DFT results

1. amorphous In-Ga-Zn oxide (In:Ga:Zn = 10:1:1), O atom (bonded to 4 In; 3.95 Å from the defect) at interstitial H (charge +1; as a hydroxyl; nearest metals Zn at 2.4 Å, In at 2.6 Å, Ga at 2.6 Å, In at 2.7 Å and In at 2.8 Å): HSE06 on r2SCAN geometries (remark: such values missed their lab check; a learned potential made the glass) ¹⁷O quadrupole coupling C_Q (eQV_zz/h) 2.90 MHz
2. amorphous 1:2:1 indium-gallium-zinc oxide, O atom (bonded to 2 In, 1 Ga and 1 Zn; 3.27 Å from the defect) at interstitial H (charge -1; as a hydroxyl; nearest metals Zn at 2.4 Å, Ga at 2.5 Å, Zn at 2.6 Å, Ga at 2.7 Å and Zn at 2.7 Å): LAK on r2SCAN geometries (remark: such values missed their lab check; a learned potential made the glass; it may ionize in a larger cell; metals trap two of the electrons, and in HSE06 such forms are almost never as stable as charge +1; the sign means little, as η is near 1) ¹⁷O quadrupole coupling C_Q (eQV_zz/h) 2.68 MHz
3. amorphous 1:3:6 indium-gallium-zinc oxide, O atom (bonded to 1 In and 2 Zn; 3.23 Å from the defect) at an O vacancy (charge 0; the missing O was bonded to 2 Ga and 1 Zn; nearest metals Ga at 1.3 Å, Ga at 1.3 Å, Zn at 3.0 Å, Zn at 3.0 Å and Zn at 3.5 Å): HSE06 on r2SCAN geometries (remark: such values missed their lab check; a learned potential made the glass; includes a lasting rearrangement of the glass) ¹⁷O quadrupole coupling C_Q (eQV_zz/h) 5.08 MHz
4. amorphous phase of InGaZnO4 (3 K/ps quench), O atom (bonded to 1 In, 1 Ga and 1 Zn; 2.59 Å from the defect) at interstitial H (charge -1; as a hydroxyl; nearest metals Ga at 2.4 Å, In at 2.5 Å, Zn at 2.6 Å, In at 2.6 Å and Ga at 3.5 Å): HSE06 on r2SCAN geometries (remark: such values missed their lab check; a learned potential made the glass; metals trap two of the electrons, and in HSE06 such forms are almost never as stable as charge +1; includes a lasting rearrangement of the glass) ¹⁷O quadrupole coupling C_Q (eQV_zz/h) 5.70 MHz
5. amorphous 2:1:1 indium-gallium-zinc oxide, O atom (bonded to 2 In and 1 Ga at 1.86 to 2.18 Å), non-defective cell, melt-quench realization 6: r2SCAN (remark: such values missed their lab check; a learned potential made the glass) ¹⁷O quadrupole coupling C_Q (eQV_zz/h) 4.95 MHz, electric-field-gradient (EFG) asymmetry η 0.81
6. amorphous In-Zn mixed oxide with a molar In-to-Zn ratio of 1:1, O atom (bonded to 2 In and 1 Zn; to 3 In and 1 Zn without the defect; 3.91 Å from the defect) at an O vacancy (charge +2; the missing O was bonded to 3 In and 1 Zn; nearest metals In at 2.1 Å, Zn at 2.5 Å, In at 2.6 Å, In at 2.6 Å and In at 3.5 Å): HSE06 on r2SCAN geometries (remark: such values missed their lab check; a learned potential made the glass; includes a lasting rearrangement of the glass) ¹⁷O quadrupole coupling C_Q (eQV_zz/h) 3.20 MHz
7. amorphous 4:1:1 indium-gallium-zinc oxide, O atom (bonded to 2 In and 1 Zn at 1.91 to 2.11 Å), non-defective cell, melt-quench realization 2: LAK on r2SCAN geometries (remark: such values missed their lab check; a learned potential made the glass) ¹⁷O quadrupole coupling C_Q (eQV_zz/h) 5.29 MHz
8. amorphous In-Ga-Zn oxide (In:Ga:Zn = 2:2:1), O atom (bonded to 2 In and 1 Ga; 3.32 Å from the defect) at interstitial H (charge -1; as a hydroxyl; nearest metals Zn at 2.5 Å, In at 2.6 Å, In at 2.6 Å, Zn at 2.9 Å and Ga at 3.0 Å): HSE06 on r2SCAN geometries (remark: such values missed their lab check; a learned potential made the glass; metals trap two of the electrons, and in HSE06 such forms are almost never as stable as charge +1; includes a lasting rearrangement of the glass) ¹⁷O quadrupole coupling C_Q (eQV_zz/h) 6.22 MHz
9. amorphous In-Ga-Zn oxide (In:Ga:Zn = 3:1:2), O atom (bonded to 2 In and 2 Zn; 3.08 Å from the defect) at an O vacancy holding one H (charge +1; as H on metal; the missing O was bonded to 1 In, 1 Ga and 2 Zn; nearest metals Zn at 2.0 Å, Zn at 2.0 Å, In at 2.5 Å, Ga at 2.9 Å and Ga at 3.2 Å): HSE06 on r2SCAN geometries (remark: such values missed their lab check; a learned potential made the glass; the sign means little, as η is near 1) ¹⁷O quadrupole coupling C_Q (eQV_zz/h) 1.54 MHz
10. amorphous 3:2:1 indium-gallium-zinc oxide, O atom (bonded to 1 In, 2 Ga and 1 Zn; to 1 In and 2 Ga without the defect; 3.53 Å from the defect) at an O vacancy (charge 0; the missing O was bonded to 2 In and 1 Zn; nearest metals In at 1.6 Å, In at 2.3 Å, Ga at 2.8 Å, Zn at 2.9 Å and Ga at 3.4 Å): LAK on r2SCAN geometries (remark: such values missed their lab check; a learned potential made the glass) ¹⁷O quadrupole coupling C_Q (eQV_zz/h) -1.95 MHz
11. amorphous Ga-Zn oxide (Ga:Zn = 2:1), O atom (bonded to 3 Ga; 3.62 Å from the defect) at an O vacancy holding one H (charge -1; as H on metal; the missing O was bonded to 2 Ga and 2 Zn; nearest metals Ga at 1.1 Å, Ga at 1.7 Å, Zn at 2.5 Å, Ga at 3.2 Å and Zn at 3.4 Å): HSE06 on r2SCAN geometries (remark: such values missed their lab check; a learned potential made the glass; metals trap two of the electrons, and in HSE06 such forms are almost never as stable as charge +1; includes a lasting rearrangement of the glass) ¹⁷O quadrupole coupling C_Q (eQV_zz/h) 6.39 MHz
12. amorphous 4:2:3 indium-gallium-zinc oxide, O atom (bonded to 1 In and 2 Zn; 3.96 Å from the defect) at an O vacancy (charge 0; the missing O was bonded to 1 In, 1 Ga and 1 Zn; nearest metals Ga at 1.6 Å, Zn at 1.7 Å, In at 2.3 Å, In at 3.0 Å and Zn at 3.1 Å): LAK on r2SCAN geometries (remark: such values missed their lab check; a learned potential made the glass) ¹⁷O quadrupole coupling C_Q (eQV_zz/h) -2.99 MHz
13. amorphous 3:1:1 indium-gallium-zinc oxide, O atom (of a hydroxyl; neighbours In at 2.14 Å (which has 4 O), In at 2.25 Å (6 O), In at 2.40 Å (6 O); H at 0.990 Å; 0.99 Å from the defect) at interstitial H (charge +1; as a hydroxyl; nearest metals In at 2.6 Å, In at 2.7 Å, In at 2.8 Å, Ga at 2.8 Å and In at 3.0 Å): LAK on r2SCAN geometries (remark: such values missed their lab check; a learned potential made the glass) ¹⁷O quadrupole coupling C_Q (eQV_zz/h) -4.96 MHz, electric-field-gradient (EFG) asymmetry η 0.30
14. amorphous In2O3 (a-In2O3), O atom (bonded to 4 In; 3.69 Å from the defect) at interstitial H (charge +1; as a hydroxyl; nearest metals In at 2.6 Å, In at 2.6 Å, In at 2.6 Å, In at 3.1 Å and In at 3.5 Å): HSE06 on r2SCAN geometries (remark: such values missed their lab check; a learned potential made the glass) ¹⁷O quadrupole coupling C_Q (eQV_zz/h) -2.95 MHz
15. amorphous In-Zn mixed oxide with a molar In-to-Zn ratio of 1:5, O atom (bonded to 4 Zn at 1.95 to 2.03 Å), non-defective cell, melt-quench realization 1: HSE06 on r2SCAN geometries (remark: such values missed their lab check; a learned potential made the glass) ¹⁷O quadrupole coupling C_Q (eQV_zz/h) -2.20 MHz
16. amorphous In-Zn mixed oxide with a molar In-to-Zn ratio of 2:1, O atom (bonded to 2 In and 1 Zn; 2.94 Å from the defect) at interstitial H (charge +1; as a hydroxyl; nearest metals In at 2.4 Å, In at 2.7 Å, In at 2.8 Å, In at 2.9 Å and In at 3.3 Å): HSE06 on r2SCAN geometries (remark: such values missed their lab check; a learned potential made the glass) ¹⁷O quadrupole coupling C_Q (eQV_zz/h) 4.95 MHz
17. amorphous 1:1:2 indium-gallium-zinc oxide, O atom (bonded to 2 In and 1 Zn; 3.03 Å from the defect) at an O vacancy (charge 0; the missing O was bonded to 2 In and 1 Ga; nearest metals In at 2.0 Å, In at 2.4 Å, Ga at 2.6 Å, Zn at 3.1 Å and In at 3.8 Å): HSE06 on r2SCAN geometries (remark: such values missed their lab check; a learned potential made the glass) ¹⁷O quadrupole coupling C_Q (eQV_zz/h) 6.38 MHz
18. amorphous In-Ga mixed oxide with a molar In-to-Ga ratio of 1:1, O atom (bonded to 2 In and 2 Ga at 1.91 to 2.31 Å), non-defective cell, melt-quench realization 2: r2SCAN (remark: such values missed their lab check; a learned potential made the glass; the sign means little, as η is near 1) ¹⁷O quadrupole coupling C_Q (eQV_zz/h) -2.57 MHz, electric-field-gradient (EFG) asymmetry η 0.94
19. amorphous Ga-Zn mixed oxide with a molar Ga-to-Zn ratio of 1:5, O atom (bonded to 4 Zn at 1.95 to 2.02 Å) (the higher in coupling of 2 such), non-defective cell, melt-quench realization 1: r2SCAN with semicore states (remark: such values missed their lab check; a learned potential made the glass) ¹⁷O quadrupole coupling C_Q (eQV_zz/h) 1.83 MHz